First-principles data

Q: What does r2SCAN+U linear response, Monte Carlo give for rhombohedral Ac₄Mn₃NiO₁₂ (No. 148) (transition: Curie)?
A: The Curie temperature by linear response is 471 K.

Q: What does r2SCAN linear response, Monte Carlo give for W2Fe6C (Pmmm) (transition: Curie)?
A: The Curie temperature by linear response is 1387 K.

Q: What does r2SCAN linear response, Monte Carlo give for cubic Fe₅KO₈ (No. 212)?
A: The Curie temperature by linear response is 938 K.